First-principles data

HSE06-D3(BJ)//r2SCAN+rVV10 run on a-Al2O3 (7.2 OH/nm²), MoCl5 adsorbed on a full inhibitor layer of hexanethiol (bound by HexSH + OH* → C6H13S* + H2O; 4.5 per nm²), slab cell with a surface area of 1.11 nm² (remark: not checked against measurements; its electronic state is in doubt; one patch of a glass that a learned potential made; the adsorbed precursor has a lower state, perhaps behind a barrier; the slab has a lower form) finished: molecular adsorption energy, E(surface + molecule) − E(surface) − E(molecule) = -0.57 eV
optB88-vdW//r2SCAN+rVV10 run on bare Cu(111), bis(cyclopentadienyl)ruthenium adsorbed on a full inhibitor layer of acetylacetone (enol) (bound by Hacac → C5H7O2* + ½ H2; 2.7 per nm²), 1.48 nm² cell (remark: not checked against measurements; the inhibitors move aside, over an unknown barrier) finished: molecular adsorption energy, E(surface + molecule) − E(surface) − E(molecule) = -0.66 eV